With r2SCAN+rVV10, we obtain for C6H18MnN4Se3Sn (space group P-1) a net magnetic moment μ of 0.00 μB per atom.

Calculations on Cu3CoSe4 (space group P-43m) with r2SCAN yield a formation enthalpy of -0.21 eV per atom.

With r2SCAN+rVV10, we obtain for SrCuSb (space group P63/mmc) an energy above the ground-state hull of 0.0 meV per atom, an E_coh per atom of 3.79 eV per atom, a theoretical density of 5.88 g/cm^3 and a DFT+SOC formation energy of -0.829 eV per atom.

Calculations on Na2TlNp3Te6 (space group C2/m) with r2SCAN+rVV10 yield an average QTAIM charge of Na of 0.86 e, an average QTAIM charge of Tl of 0.44 e, an average QTAIM charge of Np of 1.66 e and an average QTAIM charge of Te of -1.19 e.

Calculations on Sc4SnAsTe2 (space group P2/m) with r2SCAN yield a ρλ product along the least favorable axis of 29.1 ×10⁻¹⁶ Ω m².

With r2SCAN, we obtain for CeRuH5 (space group Immm) a number of 5d electrons per cerium atom in filled states of 1.8, a cerium 5d band centre (filled states only, Fermi level at zero) of -3.97 eV, a number of 4f electrons per cerium atom in filled states of 1.1, a cerium 4f band centre (filled states only, Fermi level at zero) of -0.44 eV, a number of 4d electrons per ruthenium atom in filled states of 7.4 and a ruthenium 4d band centre (filled states only, Fermi level at zero) of -2.31 eV.

With r2SCAN+U, we obtain for Mn(CO3)2 (space group P21/c) an elastic stiffness C46 of 1.0 GPa.

With r2SCAN+rVV10, we obtain for La4P2SeBr (space group P2/m) a hyperbolic bandwidth of 0.07 eV and an average interband contribution to Im(ε) in the 800–2500 nm range of 13.